{"formula": "Al4 C4 Hf1", "sg": "P-3m1", "case": "temperature: 300, bands: hse06, doping: 20", "xc": "Boltzmann transport at a constant relaxation time (r2SCAN's bands fitted to HSE06's, with spin-orbit coupling)", "thermopower at 300 K for hole doping of 10²⁰ cm⁻³ within the constant scattering time approximation [μV K⁻¹]": 237, "inertial (conductivity) effective mass at 300 K with 10²⁰ holes/cm³ [m_e]": 1.46, "p-type Fermi surface complexity factor N_v*K* at 10²⁰ cm⁻³ and 300 K": 2.7, "peak thermoelectric power factor (PF) for holes at 300 K with a constant relaxation time of 10 fs [μW/(cm K²)]": 14.3, "p-type PF_max (best axis, 300 K, τ = 10 fs) [μW/(cm K²)]": 16.3, "ratio of the maximum p-type power factor along the best axis to the worst-axis power factor at the same carrier concentration and 300 K": 1.6}